HSE06 on r2SCAN geometries run on amorphous Ga2O3, Ga atom (bonded to 5 O; to 4 O without the defect; 2.48 Å from the defect) at interstitial H (charge -1; as a hydroxyl; nearest metals Ga at 2.0 Å, Ga at 2.5 Å, Ga at 2.5 Å, Ga at 3.1 Å and Ga at 3.7 Å) (remark: such values missed their lab check; a learned potential made the glass; metals trap two of the electrons, and in HSE06 such forms are almost never as stable as charge +1) finished: C_Q (e²qQ/h) of ⁷¹Ga = 21.1 MHz
HSE06 ΔSCF on r2SCAN+rVV10 geometries run on amorphous SiO2 with 4.1 OH per nm², Cl atom (bonded to Al; accepting an H bond from O; one of 3 alike) of intact adsorbed AlCl3, coverage 0.69 per nm² (remark: its lab check passed, but had no case like this; one small patch, and a learned potential made the glass; the surface is metastable, as it has a lower form) finished: Cl 2p3/2 core-electron binding energy (CEBE) from the adsorbate-free substrate's vacuum level on a scale anchored to one measured line = 205.11 eV
rev-vdW-DF2 run on SiCl3F on the Si-terminated (111) surface of C54-phase TiSi2 (remark: this method missed its lab check) finished: energy of adsorption (negative = exothermic) = -0.37 eV, formation energy ΔE_f with respect to gaseous HF, SiH4, HCl and H2 = -4.01 eV
ωB97M-V//ωB97X-D3(BJ) run on gas-phase dissociation Mo(OEt)⁻ → Mo⁻ + OEt (remark: not checked against measurements; a structure keeps a stray imaginary mode) finished: E_diss at 0 K = 3.13 eV